Computed values

| Compound | Space group | Case | Theory | Result |
|---|---|---|---|---|
| Ga2Al5P4Sb3 | R3m, rhombohedral | +4.5% biaxial strain in the (11-20) plane, other dimensions held | PBEsol | strain energy per atom 44.60 meV atom⁻¹; average of the two in-plane principal stresses (tension taken as positive) 6.079 GPa |
| Ag2HgSiSe4 | Pmn2_1, orthorhombic | on the lattice of Ag2HgSiS4 | PBEsol | calculated energy band gap 0.5 eV |